DFT results

At the transition-state theory with Eckart tunneling on PW6B95-D3(BJ)//ωB97X-D3(BJ) level, the gas-phase reaction Mo(MeCp)(CO)(NO) + SiH3NHSiH3 → MoH(N(SiH3)2)(MeCp)(CO)(NO) (second reactant: a molecular model of an imide bridge; surface modeled: silicon nitride) (remark: not checked against measurements; overstated, as the saddle lies below the reactants; the pair may be trapped as a complex) shows a log₁₀ of the rate coefficient in cm³ molecule⁻¹ s⁻¹ at 100 °C in the high-pressure limit of -13.4, a log₁₀ of the rate coefficient in cm³ molecule⁻¹ s⁻¹ at 200 °C in the high-pressure limit of -13.9, a log₁₀ of the rate coefficient in cm³ molecule⁻¹ s⁻¹ at 300 °C in the high-pressure limit of -14.2 and a log₁₀ of the rate coefficient in cm³ molecule⁻¹ s⁻¹ at 400 °C in the high-pressure limit of -14.4.
According to transition-state theory with Eckart tunneling on PW6B95-D3(BJ)//ωB97X-D3(BJ), the ligand-exchange pathway from Sn(CH3)4 + SiH2Cl2 to Sn(CH3)3Cl + SiH2ClCH3 in the gas phase (remark: not checked against measurements; part of the path wasn't followed, so the barrier may be higher) has a log₁₀ of the rate coefficient in cm³ molecule⁻¹ s⁻¹ at 100 °C in the high-pressure limit of -34.8, a log₁₀ of the rate coefficient in cm³ molecule⁻¹ s⁻¹ at 200 °C in the high-pressure limit of -30.6, a log₁₀ of the rate coefficient in cm³ molecule⁻¹ s⁻¹ at 300 °C in the high-pressure limit of -27.8 and a log₁₀ of the rate coefficient in cm³ molecule⁻¹ s⁻¹ at 400 °C in the high-pressure limit of -25.8.
At the transition-state theory with Eckart tunneling on PBE0-D3(BJ)//ωB97X-D3(BJ) level, the gas-phase reaction SiF(OCH3)3 + CH3OH → Si(OCH3)4 + HF (remark: the same calculation in ωB97M-V missed its lab check on rates) shows a log₁₀ of the rate coefficient in cm³ molecule⁻¹ s⁻¹ at 100 °C in the high-pressure limit of -28.0, a log₁₀ of the rate coefficient in cm³ molecule⁻¹ s⁻¹ at 200 °C in the high-pressure limit of -25.2, a log₁₀ of the rate coefficient in cm³ molecule⁻¹ s⁻¹ at 300 °C in the high-pressure limit of -23.4 and a log₁₀ of the rate coefficient in cm³ molecule⁻¹ s⁻¹ at 400 °C in the high-pressure limit of -22.1.
According to transition-state theory with Eckart tunneling on r2SCAN-D4//ωB97X-D3(BJ), the ligand-exchange pathway from HfI4 + SiCl4 to HfClI3 + SiCl3I in the gas phase (remark: not checked against measurements) has a log₁₀ of the rate coefficient in cm³ molecule⁻¹ s⁻¹ at 100 °C in the high-pressure limit of -30.1, a log₁₀ of the rate coefficient in cm³ molecule⁻¹ s⁻¹ at 200 °C in the high-pressure limit of -26.8, a log₁₀ of the rate coefficient in cm³ molecule⁻¹ s⁻¹ at 300 °C in the high-pressure limit of -24.7 and a log₁₀ of the rate coefficient in cm³ molecule⁻¹ s⁻¹ at 400 °C in the high-pressure limit of -23.1.
According to transition-state theory with Eckart tunneling on ωB97M-V//ωB97X-D3(BJ), the gas-phase oxidative addition Ru(C2H5)Cp(CO) + HBr → RuH(C2H5)CpBr(CO) (remark: this method missed its lab check on rates; may be far slower at low pressure) has a log₁₀ of the rate coefficient in cm³ molecule⁻¹ s⁻¹ at 100 °C in the high-pressure limit of -16.5, a log₁₀ of the rate coefficient in cm³ molecule⁻¹ s⁻¹ at 200 °C in the high-pressure limit of -15.7, a log₁₀ of the rate coefficient in cm³ molecule⁻¹ s⁻¹ at 300 °C in the high-pressure limit of -15.1 and a log₁₀ of the rate coefficient in cm³ molecule⁻¹ s⁻¹ at 400 °C in the high-pressure limit of -14.7.